DFT results

Formula & Symmetry & System & Method & Remark & Result \\
\hline
interstitial Si in amorphous Cu50Ta50 & - & initial guess: largest voids, structure relaxed, mean across sites & PBEsol on r2SCAN geometries & not checked against measurements; a learned potential made the glass & solution energy (against bulk Si) -0.80 eV \\
gas-phase ion-pair formation e⁻ + SnEt3Cl → SnEt3⁺ + Cl⁻ + e⁻ & - & - & B2GP-PLYP-D3(BJ)//ωB97X-D3(BJ) & not checked against measurements & thermochemical threshold energy at 0 K 6.84 eV \\
gaseous SbO(OH) & - & name: hydroxooxoantimony & ωB97M-V//ωB97X-D3(BJ) & - & O 2p share of the orbital emptied by vertical ionization 90 %; root-mean-square radius of the orbital emptied by vertical ionization 1.4 Å \\
B3Ru2 & P63/mmc & - & r2SCAN & not checked against measurements & Fermi surface area summed over both spins 20.7 Å⁻²; mean Fermi velocity 7.26 ×10⁵ m/s; density of states at the Fermi level 0.186 states/(eV atom) \\
gas-phase EI fragmentation CHFClBr + e⁻ → [CHFCl]⁺ + Br + 2e⁻ & - & - & ωB97M-V//ωB97X-D3(BJ) & - & thermochemical threshold energy at 0 K 11.03 eV \\
single gas-phase pair of neutral Ba and La atoms & - & lowest state found, referenced to the free atoms & scalar-relativistic Hartree-Fock & not checked against measurements & interaction energy (2.4 Å apart) 3.491 eV; interaction energy (2.6 Å apart) 1.749 eV; interaction energy (2.8 Å apart) 0.841 eV \\
t-phase (P42/nmc) HfO2 with an uncompensated O-vacancy concentration of 3.12% of O sites & - & no external stress, supercell composition Hf32O62 & r2SCAN & not checked against measurements & shortest edge of the pseudocubic cell 5.051 Å; middle edge of the pseudocubic cell 5.051 Å; longest edge of the pseudocubic cell 5.195 Å \\
gas-phase fragmentation of the Al(O)H⁻ anion to O⁻ and neutral AlH & - & - & ωB97M-V//ωB97X-D3(BJ) & not checked against measurements & dissociation energy at 0 K 4.54 eV \\
hydroxylated (-111) surface of monoclinic HfO2 with 2.3 terminal and 2.3 bridging OH groups per nm² & - & C atom (in C7H9Ru; bonded to H, 2 C and Ru; one of 4 alike) of the adsorbed product of the step O-H* + Ru(EtCp)2 → O-Ru(EtCp)* + EtCpH, surface coverage 0.76 nm⁻² & HSE06 ΔSCF on r2SCAN+rVV10 geometries & not checked against measurements; the product may have lower forms & core-level C 1s binding-energy shift (relative to C bonded to H, 2 C and Ru in gaseous Ru(EtCp)2, 1.43, 1.43 and 2.18 Å from its heavy neighbours) 0.05 eV \\
near-interface Si dangling-bond defect backed by one N and two C at nitrided SiO₂ on 4H-SiC(11-20) & - & 0.6 Å into the 4H-SiC from interface 1, total charge 0, reaction: Si• + HCl → Si-Cl + H & LC-ωPBE & one path at one site in one model; the start is hardly a minimum; the reactants have a lower arrangement; not checked against measurements & forward barrier 0.00 eV \\
non-crystalline In–Ga–Zn oxide with [In]:[Ga]:[Zn] = 1:4:1 & - & Zn atom (bonded to 5 O at 1.97 to 2.12 Å), quenched sample no. 2, free of defects & HSE06 on r2SCAN geometries & such values missed their lab check; a learned potential made the glass & quadrupole coupling C_Q of ⁶⁷Zn 14.7 MHz \\
gas-phase reaction YCp3(NH2Me) → YCp3 + MeNH2 & - & - & ωB97M(2)//PBE0-D3(BJ) & not checked against measurements & bond dissociation enthalpy at 298 K 84.1 kJ/mol \\